1. aqueous Y-O scission with H3PO4 as the etching species (YCl2(H2O)-OY(OH)2(H2O) cluster for Y2O3), 3 additional explicit H₂O, etchant at 1 mol L⁻¹, path starting with binding of the new group at the metal center: ωB97M-V/C-PCM//B3LYP-D4 (remark: this method missed its lab check; the change with temperature is unreliable; the metal has fewer neighbors than in many solids, so may react far more easily than its film; the metal may hold too few waters; ωB97M-V's barriers on metals are below measured ones; forms with a further bridge, which can be much lower, were left out) log₁₀(k_TST/s⁻¹) per bond (80 °C, [etchant] = 1 M) 1.5, log₁₀(k_TST/s⁻¹) per bond (160 °C, [etchant] = 1 M) 3.3
2. aqueous half-reaction [GeCl(OH)3] + 2 e⁻ ⇌ [GeOCl(OH)]²⁻ + H2O: DLPNO-CCSD(T)/CBS//B3LYP-D4 plus ωB97M-V/SMD solvation with no outer waters and a literature proton hydration energy (remark: the same calculation in ωB97M-V/SMD missed its lab check; the method's mean absolute error on like measurements is 0.29 V) standard electrode potential vs SHE -1.00 V
3. c-indium(III) oxide, Zn-Zn pair (ZnIn–ZnIn), charge -1, spin 1/2, on the In site with 6 O at a mean 2.18 Å and the In site with 6 O at a mean 2.19 Å, about C1 symmetry, nucleus: O with 1 Zn at 2.07 Å and 2 In at 2.25 Å, with the most spin: hybrid DFT (HSE06) (remark: this charge is never the stable one) a_iso(¹⁷O) -37.8 MHz, A_dip(¹⁷O) (A∥ = A_iso + 2A_dip) -112 MHz, nuclear quadrupole coupling constant of ¹⁷O -13.0 MHz, asymmetry of the EFG tensor 0.07, Voronoi spin population of the atom 0.745 electrons, s contribution to the site's PAW-sphere spin magnetisation 0.010 electrons
4. Mn_3 on the α-cristobalite SiO2(101) surface, surface F concentration 4.9 nm⁻², lowest-energy structure found, unreacted with the surface: DFT (PBEsol) (remark: the same calculation in r2SCAN+rVV10 missed its lab check; rests on an intact structure that is metastable against reacting with the surface) detachment energy of one atom to an isolated adatom 2.16 eV
5. aqueous cleavage of the Sn-O bond of Sn(CH3)(OH)2-OSn(OH)2CH3 (a cluster model of a tin-oxo resist) by HO2⁻ (keeping its O-O bond), 3 additional explicit H₂O, etchant at 1 mol L⁻¹, path starting with binding of the new group at the metal center: r²SCAN-D4/SMD//B3LYP-D4 (remark: this method missed its lab check; includes the metal's uptake of water; the metal may hold too few waters; forms with a further bridge, which can be much lower, were left out) complexation free energy at 25 °C (reactant complex minus separated reactants) -62.4 kJ mol⁻¹, ΔG_TS1 vs. isolated reactants (Sn–O bond making plus 2 H transfers, T = 25 °C) -44.5 kJ mol⁻¹, ΔG of the intermediate vs. separated reactants (bond intact, new ligand other than H2O on the metal, 25 °C) -56.8 kJ mol⁻¹, ΔG‡(TS2) with respect to the separated reactants for Sn–O bond scission at 25 °C -38.3 kJ mol⁻¹, product-complex free energy at 25 °C, referenced to the free reactants -42.7 kJ mol⁻¹
6. HF2⁻-mediated Si–Si scission of SiH2(OH)-Si(SiH3)2GeH3 (a cluster representing SiGe) in aqueous medium, 3 extra explicit H2O, [etchant] = 1 M, associative pathway: PBE0-D3(BJ)/SMD//B3LYP-D4 (remark: this method missed its lab check; rough, as its top isn't a saddle) ΔG‡ at 25 °C (maximum rise in G from the reactants or any prior minimum) 59.3 kJ mol⁻¹, log₁₀(k_TST/s⁻¹) per bond (25 °C, [etchant] = 1 M) 2.4
7. an extra O atom in amorphous Ti42C17N41, in one cell, at the highest saddle of the easiest endless path, with nearby atoms Ti 1.80, N 2.20, Ti 2.22 Å away: DFT (r2SCAN) (remark: a learned potential made the glass; no mode is imaginary here, as the unstable one also moves the host) ν_min of the three O modes (host fixed) 81 cm⁻¹, partial-Hessian vibrational frequency (only the O atom displaced, middle of three modes) 385 cm⁻¹, wavenumber of the highest of three localised oxygen modes in a rigid host 635 cm⁻¹
8. Ru(tmm)(CO)3 adsorbed on Ru(0001) precovered with 7.5 CO per nm², 1.59 nm² cell, tmm: trimethylenemethane: rev-vdW-DF2 max. C-C bond length (adsorbate) 1.49 angstrom, maximum C–O bond distance in the adsorbate 1.25 angstrom
9. Si-doped α-Ga2O3 (R-3c) with 3.12% of the Ga sites substituted (1.3×10²¹ cm⁻³), periodic charge-neutral doping, pristine r2SCAN lattice constants, SOC not included: HSE06 on r²SCAN geometries (remark: not checked against measurements) Fermi-surface band velocity as a fraction of the undoped band's, corrected for folding by the dopant superlattice 1.01, unfolded-band spectral weight at kF 99 %, silicon admixture in the band at the Fermi energy 0.8 %, replaced-atom character of the undoped band at the Fermi surface 1.6 %
10. monoclinic hafnia, Zr-Nb pair (ZrHf–NbHf), charge 0, spin 1/2, about C1 symmetry, nucleus: Hf with 7 O at 2.04 to 2.24 Å, 3.41 Å from the atom with the most spin: hybrid DFT (HSE06) (remark: hardly checked against measurements for such a metal; the isotropic part lacks core polarization) smallest-magnitude principal value of the ¹⁷⁷Hf hyperfine tensor 19.1 MHz, ¹⁷⁷Hf principal hyperfine coupling constant (middle by magnitude) 19.8 MHz, ¹⁷⁷Hf principal hyperfine coupling constant (largest in magnitude) 20.8 MHz
11. aqueous-phase reaction of HF, aided by H3O⁺, with the silicon nitride model compound Si(NH2)(OH)2-NHSiH3 to break the Si–N bond, 3 additional explicit water molecules, 1 M preassociated etchant, associative pathway: r²SCAN-D4/SMD//B3LYP-D4 (remark: this method missed its lab check; probably overstates the barrier, as another protonated group would leave first; rough, as its top isn't a saddle; ωB97M-V's Si-N barriers are far below those from measured etch rates) ΔG‡ at 25 °C (maximum rise in G from the reactants or any prior minimum) 20.7 kJ mol⁻¹, common logarithm of the transition-state theory (TST) rate per bond per second with 1 molar pre-associated etchant at 25 °C 9.2
12. beta-gallium(III) oxide (space group #12), N-Li pair (NO–LiGa), charge 0, spin 1/2, on the O site with 3 Ga at a mean 1.91 Å and the Ga site with 6 O at a mean 2.00 Å, about C1 symmetry, nucleus: O with 3 Ga at 1.83 to 1.99 Å, 2.63 Å from the atom with the most spin: r²SCAN on HSE06 geometries (remark: in a test radical the isotropic part was over 25% off the all-electron value) a_iso(¹⁷O) -7.83 MHz, A_dip(¹⁷O) (A∥ = A_iso + 2A_dip) -4.42 MHz
13. theta-Al2O3 (space group C2/m), interstitial H next to interstitial H, charge +1, spin 1/2, about C1 symmetry, nucleus: O with 3 Al at 1.78 to 1.92 Å, 2.19 Å from the atom with the most spin: hybrid DFT (HSE06) (remark: this charge is never the stable one) site-projected net spin of p character (PAW sphere) 0.033 electrons
14. solid-phase Sc(C17H29)(C8H8), P21/c molecular solid, 4 f.u. in each primitive cell, hypothetical packing borrowed from the analogous yttrium compound: rev-vdW-DF2 (remark: this method missed its lab check on differences between like compounds; this functional's sublimation energies depend on the pseudopotentials) ΔE_sub (static, no vibrations) 132.7 kJ mol⁻¹, Δ_subH at 298 K (approximated by static Δ_subE − 2RT) 127.8 kJ mol⁻¹, E_coh (relative to isolated molecules at the in-crystal geometry) 136.9 kJ mol⁻¹, energy change on relaxing an isolated molecule from its crystal geometry -4.2 kJ mol⁻¹
15. Ti interstitial in a-TiB2, relaxed from the largest voids, site-averaged: PBEsol on r²SCAN geometries (remark: not checked against measurements; a learned potential made the glass; the glass settled further at some sites) E_sol vs. bulk Ti -1.78 eV
16. the gas-phase ligand exchange Sn(CH3)4 + Zn(C2H5)2 → Sn(C2H5)(CH3)3 + Zn(C2H5)(CH3): ωB97M-V//ωB97X-D3(BJ) κ_Eckart (highest TS, 100 °C) 1, κ_Eckart (highest TS, 200 °C) 1, κ_Eckart (highest TS, 300 °C) 1, κ_Eckart (highest TS, 400 °C) 1
17. (0001)-oriented beta-Si3N4 with surface concentrations of 6.0 NH2/nm2 and 6.0 NH/nm2, reaction N-Zr(NMe2)3* + NH3 + NH3 → N-Zr(NH2)(NMe2)2* + HNMe2 + NH3 (co-reactant's ligand exchange; following N-H* + Zr(NMe2)4 → N-Zr(NMe2)3* + HNMe2; the grafted Zr is bonded to one NH and one NH2 of the surface), 1.50 nm² surface cell: r²SCAN+rVV10 ZPE contribution to Ea (from the adsorbed state) -0.16 eV, zero-point energy correction to the transition-state energy relative to the separated reactants 0.03 eV, ΔZPE (separated reactants → separated products) 0.06 eV
18. Al/Ir(111) (single adatom, 3% biaxial compression): RPBE (remark: not checked against measurements) adatom migration barrier for hopping in the most favorable direction 0.153 eV
19. bare Al(111) surface, reaction GaMe3 → GaMe2* + Me* (dissociative adsorption), surface cell area 1.10 nm²: r²SCAN+rVV10 (remark: not checked against measurements) E_ads before reaction (negative = bound) -0.58 eV, product energy referenced to the separated reactants -0.64 eV
20. reaction Rh(EtCp)(chd)* → Rh(chd)* + (EtCp)* on Rh(111) precovered with 7.6 O per nm², 1.57 nm² cell, chd: 1,3-cyclohexadiene: optB88-vdW//rev-vdW-DF2 (remark: the same calculation in rev-vdW-DF2 missed its lab check on clean surfaces' barriers; the layer has a lower arrangement that the search missed; counts from the reactant's rearranged layer; the top may be too high, as its layer is in a higher form than the reactant's; the search may have missed a lower arrangement of the layer; any barrier to entering the layer is left out; DFT didn't follow the whole path) transition-state energy referenced to the vapour-phase reactant -0.33 eV
21. sixfold-coordinated site on ScF3(100), reaction Sc* + F* + CH3OH(g) → Sc(OCH3)* + HF(g) at a top Sc atom (originally bonded to 6 F), surface unit cell of 1.62 nm²: HSE06-D3(BJ)//r²SCAN+rVV10 (remark: not checked against measurements) ligand-uptake reaction energy 0.40 eV
22. amorphous 2:1:3 indium-gallium-zinc oxide, In atom (bonded to 5 O; 2.80 Å from the defect) at an O vacancy holding two H (charge 0; as two H on metals; the missing O was bonded to 4 In; nearest metals In at 2.2 Å, In at 2.3 Å, In at 2.4 Å, In at 2.8 Å and Zn at 3.0 Å): DFT (r2SCAN) (remark: not checked against measurements; a learned potential made the glass; with the core hole its sign may differ) initial-state In 1s core-level shift (CLS) from the mean In binding energy in the defect-free film 0.33 eV, In 1s BE shift (initial state only, same atom, defective minus pristine) 0.45 eV
23. ZB indium(III) phosphide, H-vacancy pair (H_i–V_In), charge -1, spin 1/2, about Cs symmetry, nucleus: P with 3 In at 2.56 Å, with the most spin: hybrid DFT (HSE06) Voronoi spin population of the atom 0.745 electrons, s contribution to the site's PAW-sphere spin magnetisation 0.020 electrons, site-projected net spin of p character (PAW sphere) 0.372 electrons, d-projected spin magnetization within the atom's PAW sphere -0.001 electrons
24. thermal atomic layer deposition of Pt on Pt(111) using Pt(CH3)2(cod) followed by O2 and then H2, doses: 10 Pa for 2 s then 100 Pa for 10 s then 100 Pa for 10 s, with 5 s purges, cod: 1,5-cyclooctadiene: a mean-field microkinetic model on rev-vdW-DF2 (worse than guessing on published processes) (remark: this model missed its lab check; the precursor already loosens a ligand as it lands; the model has no sink for the precursor's carbon, so any that stays limits growth; no sign that the precursor is stable; rests on which adsorbates are assumed to crowd each other; the precursor may go on decomposing, so the real window may end far lower; the film may be impure) maximum deposition temperature within the ALD window, scanned from 50 to 400 °C 400 °C
25. amorphous 1:3:2 indium-gallium-zinc oxide, Ga atom (bonded to 5 O; 3.31 Å from the defect) at interstitial H (charge +1; as a hydroxyl; nearest metals Ga at 2.4 Å, Ga at 2.5 Å, Ga at 2.5 Å, Zn at 2.6 Å and In at 3.1 Å): HSE06 on r²SCAN geometries (remark: such values missed their lab check; a learned potential made the glass) ⁷¹Ga C_Q 9.7 MHz
26. Ti interstitial in a-SiO2, energetically preferred site of each cell, arithmetic mean over cells: DFT (r2SCAN) (remark: not checked against measurements; a learned potential made the glass) (3+/2+) defect level above the top of the valence band 1.13 eV, (2+/+) defect level above the top of the valence band 2.30 eV, (+/0) defect level above the top of the valence band 3.95 eV
27. C on Si's site near the interface of nitrided SiO2 on the polar faces of 4H-SiC, 0.9 Å into the amorphous SiO2 from interface 2, the C face, (000-1), of 4H-SiC against nitrided SiO2, at a site bonded to 1 C + 3 O, Fermi level at the VBM of 4H-SiC, against graphite and Si: HISS (remark: one site in one model; includes a wider rearrangement of the stack; its depth differs with its charge; not checked against measurements) formation energy of the defect with charge q = -2 13.13 eV
28. Al(CH3CH(CH2)CH3)3 adsorbed on Al-terminated RuAl(100) precovered with 1.2 dmbd per nm², 1.61 nm² cell, dmbd: 2,3-dimethylbutadiene: r²SCAN+rVV10//rev-vdW-DF2 (remark: the same calculation in rev-vdW-DF2 missed its lab check on clean surfaces; it binds differently on the clean surface) adsorption energy penalty vs. the clean surface (positive = weaker binding) 0.67 eV
29. aqueous [Cd(C2H3O2)2(H2O)3] complex, distorted octahedral, singlet, ligand bound by 3 carboxyl O; ligand, in any protonation state: acetate: ωB97M-V/SMD//B3LYP-D4 with no outer waters HOMO energy level (E_HOMO) -10.089 eV, LUMO level (possibly a diffuse orbital) 0.573 eV, implicit solvation energy -118.1 kJ mol⁻¹, dipole moment 6.45 D
30. wet-etch step in which OH⁻ breaks the Si-O bond of SiH3-OH in water, 3 extra explicit H2O, [etchant] = 1 M, associative pathway: ωB97M-V/SMD//B3LYP-D4 (remark: this method missed its lab check) Eel(reactant complex) − Eel(separated reactants) -73.3 kJ mol⁻¹, Eel(TS1, Si-O formation) − Eel(separated reactants) -24.9 kJ mol⁻¹, electronic energy of the adduct intermediate relative to the separated reactants -55.8 kJ mol⁻¹, electronic energy of TS2 (Si-O bond cleavage) relative to the separated reactants -22.9 kJ mol⁻¹, Eel(product complex) − Eel(separated reactants) -70.8 kJ mol⁻¹
31. Si(100)-(2×1), with one Cl on each dimer atom, etch step (*Si)2(*SiCl)SiCl + HCl(g) → (*Si)(*SiCl)SiCl2 + *SiH (HCl breaking the Si-Si back bond; doped with As; As in place of a subsurface Si, two bonds from the site), 1.18 nm² cell: RPBE//r²SCAN+rVV10 (remark: not checked against measurements; a state is metallic, and so sensitive to the k-mesh) adsorption energy E_ads before reaction (negative = exothermic) 0.07 eV, relative energy of the product at the best site found (separated reactants as zero) 0.98 eV
32. orthorhombic NiSi (nickel monosilicide) (space group #62), isolated [001] wire in vacuum, 1.51 nm in diameter,, Ni42Si42 per period, 84 atoms in total: PBEsol on rescaled r²SCAN geometries (remark: this method missed its lab check on elements' work functions; partly reconstructed from the ideal cut) work function 4.65 eV